Computed values

Task: estimate the DFT-r2SCAN result for CaZnPH (space group P3m1).
Answer: electron effective mass in the lightest direction 0.39 m_e, electron effective mass in the heaviest direction 0.90 m_e, electron density-of-states effective mass 1.32 m_e, energy separation to the next conduction band at the CBM 1.56 eV, closest approach in energy of the next band to the lowest conduction band in the vicinity of the CBM 1.24 eV and effective hole mass m<sub>h</sub>* along the direction of smallest mass 0.42 m_e

Q: What does PBE+D3 give for antimonous chloride (space group R3c)?
A: The electron effective mass in the lightest direction is 0.81 m_e, the electron effective mass in the heaviest direction is 1.06 m_e, the electron density-of-states effective mass is 4.96 m_e, the energy separation to the next conduction band at the CBM is 0.44 eV, the closest approach in energy of the next band to the lowest conduction band in the vicinity of the CBM is 0.00 eV and the effective hole mass m<sub>h</sub>* along the direction of smallest mass is 0.70 m_e.

Q: What does DFT-PBE give for NaBiO<sub>2</sub> (sodium bismuth oxide) (space group C2/c)?
A: The electron effective mass in the lightest direction is 0.306 m_e, the electron effective mass in the heaviest direction is 1.093 m_e, the electron density-of-states effective mass is 0.504 m_e, the energy separation to the next conduction band at the CBM is 1.37 eV, the effective hole mass m<sub>h</sub>* along the direction of smallest mass is 0.435 m_e and the maximum eigenvalue of the hole effective-mass tensor is 2.721 m_e.

Task: estimate the DFT-r2SCAN result for Mg<sub>5</sub>Sb<sub>2</sub>Te<sub>2</sub> (space group P-3m1).
Answer: electron effective mass in the lightest direction 0.23 m_e, electron effective mass in the heaviest direction 0.35 m_e, electron density-of-states effective mass 0.47 m_e, energy separation to the next conduction band at the CBM 2.00 eV, closest approach in energy of the next band to the lowest conduction band in the vicinity of the CBM 1.71 eV and effective hole mass m<sub>h</sub>* along the direction of smallest mass 0.20 m_e

Q: What does DFT-r2SCAN give for MgSnGeO<sub>5</sub> (space group C2/c)?
A: The electron effective mass in the lightest direction is 0.32 m_e, the electron effective mass in the heaviest direction is 0.34 m_e, the electron density-of-states effective mass is 0.32 m_e, the energy separation to the next conduction band at the CBM is 3.25 eV, the closest approach in energy of the next band to the lowest conduction band in the vicinity of the CBM is 3.11 eV and the magnitude of the exchange splitting of the conduction band edge is 0.00 eV.

Task: estimate the DFT-r2SCAN result for thallous selenite (space group Cc).
Answer: electron effective mass in the lightest direction 0.74 m_e, electron effective mass in the heaviest direction 1.78 m_e, electron density-of-states effective mass 2.20 m_e, energy separation to the next conduction band at the CBM 0.63 eV, closest approach in energy of the next band to the lowest conduction band in the vicinity of the CBM 0.30 eV and effective hole mass m<sub>h</sub>* along the direction of smallest mass 1.28 m_e

Q: What does DFT-r2SCAN give for ordered BSe<sub>0.5</sub>S<sub>0.5</sub> (space group R-3m)?
A: The electron effective mass in the lightest direction is 0.35 m_e, the electron effective mass in the heaviest direction is 1.13 m_e, the electron density-of-states effective mass is 2.68 m_e, the energy separation to the next conduction band at the CBM is 0.38 eV, the closest approach in energy of the next band to the lowest conduction band in the vicinity of the CBM is 0.06 eV and the effective hole mass m<sub>h</sub>* along the direction of smallest mass is 0.31 m_e.

Task: estimate the a calculation of effective masses (r2SCAN on HSE06's structure, without spin-orbit coupling) result for Cd<sub>3</sub>O<sub>2</sub>S (space group Cmc2<sub>1</sub>).
Answer: electron effective mass in the lightest direction 0.12 m_e, electron effective mass in the heaviest direction 0.13 m_e, electron density-of-states effective mass 0.12 m_e, energy separation to the next conduction band at the CBM 2.83 eV, closest approach in energy of the next band to the lowest conduction band in the vicinity of the CBM 2.72 eV and mean hole effective mass m<sub>h</sub>* 1.56 m_e

Task: estimate the DFT-r2SCAN result for YCuS<sub>2</sub> (yttrium copper sulfide) (space group P3m1).
Answer: electron effective mass in the lightest direction 0.648 m_e, electron effective mass in the heaviest direction 1.988 m_e, electron density-of-states effective mass 2.191 m_e, energy separation to the next conduction band at the CBM 2.34 eV, effective hole mass m<sub>h</sub>* along the direction of smallest mass 0.639 m_e and maximum eigenvalue of the hole effective-mass tensor 1.223 m_e

Q: What does DFT-PBE give for Ag<sub>2</sub>CuTaSe<sub>4</sub> (silver copper tantalum selenide) (space group P-42m)?
A: The electron effective mass in the lightest direction is 0.66 m_e, the electron effective mass in the heaviest direction is 0.72 m_e, the electron density-of-states effective mass is 0.62 m_e, the energy separation to the next conduction band at the CBM is 0.45 eV, the closest approach in energy of the next band to the lowest conduction band in the vicinity of the CBM is 0.36 eV and the effective hole mass m<sub>h</sub>* along the direction of smallest mass is 0.69 m_e.

Q: What does a calculation of effective masses (r2SCAN on HSE06's structure, without spin-orbit coupling) give for CsCuMgSe<sub>2</sub> (cesium copper magnesium selenide) (space group I-4m2)?
A: The electron effective mass in the lightest direction is 0.23 m_e, the electron effective mass in the heaviest direction is 0.24 m_e, the electron density-of-states effective mass is 0.22 m_e, the energy separation to the next conduction band at the CBM is 1.27 eV, the closest approach in energy of the next band to the lowest conduction band in the vicinity of the CBM is 1.09 eV and the mean hole effective mass m<sub>h</sub>* is 1.54 m_e.

Q: What does DFT-r2SCAN give for SrGa<sub>2</sub>GeO<sub>6</sub> (space group C2/m)?
A: The electron effective mass in the lightest direction is 0.35 m_e, the electron effective mass in the heaviest direction is 0.45 m_e, the electron density-of-states effective mass is 0.38 m_e, the energy separation to the next conduction band at the CBM is 3.08 eV, the closest approach in energy of the next band to the lowest conduction band in the vicinity of the CBM is 2.94 eV and the effective hole mass m<sub>h</sub>* along the direction of smallest mass is 1.63 m_e.

Q: What does DFT-r2SCAN give for Tl4OBr2 (space group P21/m)?
A: The electron effective mass in the lightest direction is 0.17 m_e, the electron effective mass in the heaviest direction is 0.40 m_e, the electron density-of-states effective mass is 0.28 m_e, the energy separation to the next conduction band at the CBM is 0.54 eV, the closest approach in energy of the next band to the lowest conduction band in the vicinity of the CBM is 0.40 eV and the magnitude of the exchange splitting of the conduction band edge is 0.00 eV.

Q: What does r2SCAN+rVV10 give for Hg2UO4 (space group P2/m)?
A: The electron effective mass in the lightest direction is 0.90 m_e, the electron effective mass in the heaviest direction is 25.67 m_e, the electron density-of-states effective mass is 2.83 m_e, the energy separation to the next conduction band at the CBM is 0.16 eV, the closest approach in energy of the next band to the lowest conduction band in the vicinity of the CBM is 0.07 eV and the effective hole mass m<sub>h</sub>* along the direction of smallest mass is 0.97 m_e.

Task: estimate the DFT-PBEsol result for tellurium(IV) oxide (space group P-42<sub>1</sub>m).
Answer: electron effective mass in the lightest direction 0.58 m_e, electron effective mass in the heaviest direction 1.91 m_e, electron density-of-states effective mass 2.01 m_e, energy separation to the next conduction band at the CBM 0.00 eV, closest approach in energy of the next band to the lowest conduction band in the vicinity of the CBM 0.00 eV and effective hole mass m<sub>h</sub>* along the direction of smallest mass 0.76 m_e